Calculated properties

r²SCAN+rVV10 run on Ge(100)-(2×1), with one H on each dimer atom, reaction Ge-H* + MgCp2 → Ge-Mg(C5H5)* + CpH (ligand exchange on a hydrogen-ended surface), 1.28 nm² cell (remark: not checked against measurements) finished: barrier height referenced to the adsorbed state = 1.04 eV, ΔE‡ measured from the infinitely separated reactants = 0.55 eV, barrier for the back reaction of the adsorbed products = 0.62 eV, overall reaction barrier, maximum energy rise from any state to a subsequent state, including product desorption = 1.04 eV
r²SCAN+rVV10 run on α-cristobalite SiO2(101) with 4.9 single silanols per nm², reaction O-GaMe2* + glycol → O-GaMe(OCH2CH2OH)* + CH4 (co-reactant's ligand exchange; following O-H* + GaMe3 → O-GaMe2* + CH4; the grafted Ga is bonded to one O and one OH of the surface), 1.63 nm² cell (remark: this method missed its lab check on barriers) finished: E_act (adsorbed reactants → TS) = 1.26 eV, energy of the activated complex with the isolated reactants taken as zero = -0.02 eV, transition-state energy relative to the adsorbed products = 1.06 eV
r²SCAN+rVV10 run on ScF3(100) surface at a six-coordinate site, ligand transfer F* + AlCl(CH3)2 → Cl* + AlF(CH3)2, which hands Cl to a top Sc atom (originally bonded to 6 F), 1.62 nm² cell (remark: this method missed its lab check on barriers; a higher saddle may lie on the way; a lower path may exist) finished: E(TS) − E(adsorbed state) = 0.48 eV, relative energy of the transition state, with the separated reactants as zero = -1.88 eV, ETS − E_products(ads) = 0.85 eV, overall activation energy with desorption included, taken as the largest climb from any state to a later one = 2.56 eV
r²SCAN+rVV10 run on chlorinated (-111)-oriented slab of monoclinic HfO2 with 9.2 × 10¹⁴ chlorine atoms per cm², ligand transfer Cl* + H(Me2amd) → Me2amd* + HCl (Me2amd = N,N'-dimethylacetamidinate), which hands Me2amd to a top Hf atom (originally bonded to 4 O and 3 Cl), 1.31 nm² cell (remark: this method missed its lab check on barriers; a lower path may exist; a surface atom is also pulled from its site; includes the strain of a crowded layer; the saddle may be that of another motion) finished: E(TS) − E(adsorbed state) = 2.40 eV, relative energy of the transition state, with the separated reactants as zero = 1.93 eV
ωB97M-V//r²SCAN+rVV10 run on bare GaN(10-10) facet, reaction H2 → H* + H* (dissociative adsorption), 0.99 nm² cell (remark: r2SCAN+rVV10 missed its lab check on barriers) finished: barrier height referenced to the adsorbed state = 0.24 eV, ΔE‡ measured from the infinitely separated reactants = 0.06 eV, reverse reaction barrier = 1.58 eV, overall energy barrier (largest rise from any state to a later one) = 0.24 eV
HSE06-D3(BJ)//r²SCAN+rVV10 run on (2×1)-reconstructed Si0.5Ge0.5(100) surface with each dimer atom capped by a single hydrogen atom, reaction Si-H* + Ti(NMe2)4 → Si-Ti(NMe2)3* + HNMe2 (ligand exchange on a hydrogen-ended surface), 1.22 nm² cell (remark: not checked against measurements; a lower path may exist; one random arrangement of the alloy; the saddle covers only part of the step) finished: barrier height referenced to the adsorbed state = 0.55 eV, ΔE‡ measured from the infinitely separated reactants = -0.24 eV, barrier for the back reaction of the adsorbed products = 0.27 eV, overall reaction barrier, maximum energy rise from any state to a subsequent state, including product desorption = 0.55 eV
r²SCAN+rVV10 run on hydroxylated anatase TiO2(001), with 4.7 terminal OH per nm², reaction O-H* + O-TiI3* → (O)2TiI2* + HI (later ligand exchange; following O-H* + TiI4 → O-TiI3* + HI; the grafted Ti is bonded to one O and one OH of the surface), 1.28 nm² cell (remark: this method missed its lab check on barriers) finished: reaction barrier = 0.41 eV, barrier for the back reaction of the adsorbed products = 0.27 eV, overall reaction barrier, maximum energy rise from any state to a subsequent state, including product desorption = 0.43 eV
RPBE//r²SCAN+rVV10 run on (0001) surface of β-Si3N4 covered with NH2 (6.0 nm⁻²) and NH (6.0 nm⁻²), reaction B-N-H* + SiH2Cl2 → B-N-SiH2Cl* + HCl (next cycle's ligand exchange; following N-H* + BCl3 → N-BCl2* + HCl and then N-BCl2* + NH3 → N-BCl(NH2)* + HCl and then N-BCl(NH2)* + NH3 → N-B(NH2)2* + HCl; the grafted B is bonded to one NH of the surface), 1.50 nm² cell (remark: r2SCAN+rVV10 missed its lab check on barriers) finished: Ea (largest rise from a local minimum to a saddle point) = 0.37 eV, energy of the activated complex with the isolated reactants taken as zero = 0.55 eV, reverse Ea, largest rise from a local minimum to a saddle along the reverse path = 0.52 eV, effective barrier with desorption included (largest climb from any state to a later one along the reaction path) = 0.64 eV
r²SCAN+rVV10 run on SiOₓ (amorphous, x = 1.5, cell formula Si44O66), reaction Si-O + H2 → Si-H + H-O of one molecule with one Si-O bond, at the bond with the lowest transition state found (remark: barely checked against measurements; the glass is a bond-switching model; probably about 0.2 eV too low, to judge by coupled cluster on molecules) finished: activation energy Ea from the lowest-energy pre-reaction state at the bond = 1.95 eV
ωB97M-V//r²SCAN+rVV10 run on α-AlF3(01-12) decorated with a single added AlF3 unit, ligand transfer F* + Ga(NMe2)3 → NMe2* + GaF(NMe2)2, which hands NMe2 to the added Al atom (originally bonded to 5 F), 1.92 nm² cell (remark: r2SCAN+rVV10 missed its lab check on barriers; a higher saddle may lie on the way; the saddle may be that of another motion) finished: E(TS) − E(adsorbed state) = 1.63 eV, relative energy of the transition state, with the separated reactants as zero = -0.71 eV, ETS − E_products(ads) = 1.53 eV
HSE06-D3(BJ)//r²SCAN+rVV10 with a CCSD(T) cluster correction run on Si(111), with one OH on each top Si atom, etch step (*Si)3Si(OH) + HF(g) + HF(g) → (*Si)2SiF(OH) + *SiH + HF(g) (HF breaking the Si-Si back bond, with a second HF as the proton's relay), 1.15 nm² cell (remark: r2SCAN+rVV10 missed its lab check on barriers) finished: E_act (adsorbed reactants → TS) = 2.42 eV, transition-state energy minus the sum of the isolated reactant energies = 1.01 eV, transition-state energy relative to the adsorbed products = 1.93 eV
r²SCAN on r²SCAN+rVV10 geometries run on amorphous silicon oxycarbide with 9% C and no H (modelled as Si42C10O64), reaction Si-C + CH3OH → Si-OCH3 + H-C of one molecule with one Si-C bond, mean over 3 typical bonds (remark: barely checked against measurements; the glass is a bond-switching model; probably about 0.2 eV too low, to judge by coupled cluster on molecules; at some sites it includes the molecule's move from another atom, where it may react more easily) finished: activation energy Ea from the lowest-energy pre-reaction state at the bond = 3.49 eV
PBE0-D3(BJ) on r²SCAN+rVV10 geometries run on amorphous C96H54 (a-C:H, [H] = 36 at.%), reaction C-C + HBr → C-Br + H-C of one molecule with one C-C bond, at one 1.58 Å bond picked for a low transition state, with the attacked C bonded to 4 C, and the leaving C to 1 H and 2 C at angles of 110° and 125° to the bond (remark: barely checked against measurements; the glass is a bond-switching model; probably about 0.2 eV too low, to judge by coupled cluster on molecules; the molecule is no longer intact at the start; a higher saddle may lie on the way) finished: activation energy Ea from the lowest-energy pre-reaction state at the bond = 1.81 eV
rev-vdW-DF2//r²SCAN+rVV10 run on Ge(001) surface with a 2×1 surface unit cell and Cl termination, reaction Ge2H6(g) + Cl* → GeH3* + GeH3Cl(g) (exchange with a surface group; the two bonds swap partners) at a surface Sn atom next to Ge, 2.56 nm² cell (remark: not checked against measurements; other bonds change too) finished: barrier height referenced to the adsorbed state = 1.47 eV, ΔE‡ measured from the infinitely separated reactants = 1.21 eV, barrier for the back reaction of the adsorbed products = 1.61 eV, overall reaction barrier, maximum energy rise from any state to a subsequent state, including product desorption = 1.47 eV
rev-vdW-DF2//r²SCAN+rVV10 run on GaP (110) surface, no adsorbates, etch step (*Cl)(*PCl)GaCl2 → the surface without it + GaCl3(g) (GaCl3 leaving; once the site has reacted with 3 Cl2), 1.25 nm² cell (remark: not checked against measurements; no saddle was found) finished: activation energy Ea = 1.03 eV, overall activation energy with desorption included, taken as the largest climb from any state to a later one = 1.03 eV
RPBE//r²SCAN+rVV10 run on bare InAs(111)B surface in its (2×2) phase, reaction Ga(C2H5)3(g) → Ga(C2H5)2* + C2H5* (dissociative adsorption) at two atoms of one trimer (bare As and bare As), 1.92 nm² cell (remark: r2SCAN+rVV10 missed its lab check on barriers) finished: barrier height referenced to the adsorbed state = 1.06 eV, ΔE‡ measured from the infinitely separated reactants = 1.44 eV, overall energy barrier (largest rise from any state to a later one) = 1.44 eV
ωB97M-V//r²SCAN+rVV10 run on AlN(0001) with 3 F per 4 outermost Al atoms, ligand transfer F* + Hacac → acac* + HF, which hands acac to a top Al atom (originally bonded to 3 N and 3 F), 1.33 nm² cell (remark: r2SCAN+rVV10 missed its lab check on barriers; a bond has opened before the start, over an unknown barrier; the barrier may be largely the molecule's release from another site; the polar slab has an unscreened field) finished: E(TS) − E(adsorbed state) = 0.51 eV, relative energy of the transition state, with the separated reactants as zero = -3.23 eV, ETS − E_products(ads) = 0.37 eV
RPBE//r²SCAN+rVV10 run on otherwise clean (10-10)-oriented InN surface, reaction H2(g) + C2H5* → H* + C2H6(g) (exchange with a surface group; the molecule's H atom bonds to the surface group's C atom, and the rest of the molecule stays on the surface) at a surface In atom, a neighbouring N bears H, 1.61 nm² cell (remark: not checked against measurements) finished: barrier height referenced to the adsorbed state = 1.09 eV, ΔE‡ measured from the infinitely separated reactants = 1.13 eV, barrier for the back reaction of the adsorbed products = 1.21 eV, overall reaction barrier, maximum energy rise from any state to a subsequent state, including product desorption = 1.13 eV
HSE06-D3(BJ)//r²SCAN+rVV10 run on hydroxylated m-ZrO2(-111) with 4.5 bridging OH per nm², reaction O-Zr(NMe2)3* → O-ZrH(NMe2)2* + MeN=CH2 (β-hydride elimination; following O-H* + Zr(NMe2)4 → O-Zr(NMe2)3* + HNMe2; the grafted Zr is bonded to two O of the surface), 1.33 nm² cell (remark: not checked against measurements) finished: energy barrier = 1.94 eV, transition-state energy relative to the adsorbed products = 0.21 eV, effective barrier with desorption included (largest climb from any state to a later one along the reaction path) = 2.54 eV
r²SCAN+rVV10 run on RuAl(110) with 1.0 fluorine atoms per square nanometre on the terrace, etch step *Ru + *F → RuF(g) (the Ru is an adatom, and takes F from the terrace), 1.00 nm² cell (remark: not checked against measurements; r2SCAN+rVV10's magnetism here may be an artefact) finished: activation energy Ea = 0.34 eV
rev-vdW-DF2//r²SCAN+rVV10 run on otherwise clean (110)-oriented AlAs surface, reaction AsH2C(CH3)3(g) + CH3* → AsHC(CH3)3* + CH4(g) (exchange with a surface group; the molecule's H atom bonds to the surface group's C atom, and the rest of the molecule stays on the surface) at a surface Al atom, a neighbouring As bears H, 1.36 nm² cell (remark: not checked against measurements) finished: barrier height referenced to the adsorbed state = 1.08 eV, ΔE‡ measured from the infinitely separated reactants = -0.02 eV, barrier for the back reaction of the adsorbed products = 0.86 eV
PBE0-D3(BJ) on r²SCAN+rVV10 geometries run on organosilicate glass (SiCOH) with CH3/Si = 1/3 (Si30C10O55H30 model), reaction Si-CH3 + H2S → Si-SH + CH4 of one molecule with one Si-CH3 bond, at the bond with the lowest transition state found (remark: barely checked against measurements; the glass is a bond-switching model; probably about 0.2 eV too low, to judge by coupled cluster on molecules) finished: activation energy Ea from the lowest-energy pre-reaction state at the bond = 2.50 eV
rev-vdW-DF2//r²SCAN+rVV10 run on bare (1-102) surface of α-Al2O3, etch step Cl2(g) → Cl (on 1 Al) + Cl (on 1 O) (Cl2 breaking its Cl-Cl bond), 1.22 nm² cell (remark: not checked against measurements; a lower path may exist) finished: E_act (adsorbed reactants → TS) = 0.44 eV, transition-state energy minus the sum of the isolated reactant energies = -0.33 eV, activation energy of the reverse reaction = 0.14 eV
rev-vdW-DF2//r²SCAN+rVV10 run on bare (110)-oriented GaAs substrate, etch step *AsH + HF(g) → F (on 1 Ga) + *AsH-H (HF splitting its H-F bond; once the site has reacted with 1 HF), 1.35 nm² cell (remark: not checked against measurements) finished: E_act (adsorbed reactants → TS) = 1.23 eV, transition-state energy minus the sum of the isolated reactant energies = 0.39 eV, activation energy of the reverse reaction = 0.41 eV